First-principles data

Z-phase CrTaN (#129), under biaxial strain of +0.75% in the (001) plane | MACE-MPA-0 (machine-learned potential) | total energy per atom referenced to zero strain 2.032 meV per atom | avg. in-plane stress (+ = tension) 3.879 GPa
Zn5S2Se3 (Imm2), +1.2% uniaxial strain along [010] | MACE-MPA-0 (machine-learned potential) | total energy per atom referenced to zero strain 0.759 meV per atom | uniaxial stress (tension positive) 0.905 GPa
orthorhombic Cu2GeSe3, under biaxial strain of -1% in the (010) plane | HSE12s | total energy per atom referenced to zero strain 1.655 meV per atom | avg. in-plane stress (+ = tension) -1.209 GPa
PbSnNb10 (#12), -0.75% axial strain in the [100] direction | PET-OMAD-S (machine-learned potential) | total energy per atom referenced to zero strain 0.499 meV per atom | uniaxial stress (tension positive) -1.137 GPa
HfTeSe (#12), under biaxial strain of +1.5% in the (100) plane | optB88-vdW | total energy per atom referenced to zero strain 4.165 meV per atom | avg. in-plane stress (+ = tension) 1.634 GPa
GdCuO2 (P63/mmc), -1% biaxial strain in the (0001) plane | MACE-MPA-0 (machine-learned potential) | total energy per atom referenced to zero strain 1.798 meV per atom | avg. in-plane stress (+ = tension) -1.773 GPa
PtCuF6 (#148), -1% axial strain in the [0001] direction | SevenNet-0 (machine-learned potential) | total energy per atom referenced to zero strain 0.138 meV per atom | uniaxial stress (tension positive) -0.340 GPa
antiperovskite SnSr3O, +1.6% axial strain in the [001] direction | optPBE-vdW | total energy per atom referenced to zero strain 1.562 meV per atom | uniaxial stress (tension positive) 1.213 GPa